{"compound": "CdZnSe₄", "space_group": "P2₁/c", "method": "SCAN+rVV10", "hole mass (harmonic mean over directions) [m_e]": 0.393}
{"compound": "Bi₂PbLa", "space_group": "P4/mmm", "method": "r²SCAN+rVV10", "volume [Å³/atom]": 30.7}
{"compound": "MoZrGe₄", "space_group": "F222", "method": "DFT (LDA)", "density of states within about 0.2 eV of the Fermi level [states/eV per atom]": 0.358}
{"compound": "Ca2Rh3Zn", "space_group": "R-3m", "method": "PET-MAD-S 1.6 (machine-learned potential)", "lowest optical phonon at the zone centre (negative if imaginary) [cm⁻¹]": 110.4}
{"compound": "AuAgCaSiTe₃Se", "space_group": "P1", "method": "DFT-PBEsol", "hole mass (harmonic mean over directions) [m_e]": 0.434}
{"compound": "Li6H2ClF3", "space_group": "Cm", "method": "DFT-PBEsol", "elastic Debye temperature [K]": 533.1}
{"compound": "In₂ZnNb₃", "space_group": "P4/mmm", "system": "at 12 GPa", "method": "PET-OMAD-S (machine-learned potential)", "volume [Å³/atom]": 16.6}
{"compound": "CdVO3", "space_group": "I4/mcm", "method": "PBEsol+SOC", "density of states within about 0.2 eV of the Fermi level [states/eV per atom]": 0.436, "largest spin moment on one atom [μB]": 0.206, "largest orbital moment on one atom, in size [μB]": 0.004}
{"compound": "Zn₄GeSb₃", "space_group": "Pm3̄m", "method": "DFT-PBEsol", "bulk modulus [GPa]": 68}
{"compound": "FePdSrAs₂", "space_group": "F222", "system": "[001] axis strained by +2.4%, remaining dimensions unchanged", "method": "DFT (LDA)", "computed band gap [eV]": 0.00}
{"compound": "Al₂Ga₅Sb₇", "space_group": "I4̄m2", "system": "-1.2% [001] uniaxial strain", "method": "DFT-PBEsol", "volume [Å³/atom]": 28.7}
{"compound": "Mn₃BeTe₄", "space_group": "P4̄m2", "system": "+1.5% [110] uniaxial strain", "method": "DFT-PBEsol", "magnetic moment [μB/atom]": 0.00}